Computed values

bare ruthenium(0001), reaction RuO4 → RuO3* + O* at a full inhibitor layer of hexafluoroacetylacetone (enol) (bound by Hhfac → C5HO2F6* + ½ H2; 2.5 per nm²), less one molecule per cell,, surface cell area 1.57 nm² by optB88-vdW//r2SCAN+rVV10 (remark: not checked against measurements; the inhibitors move aside, over an unknown barrier) => reaction energy (from the separated reactants to the adsorbed products) -4.45 eV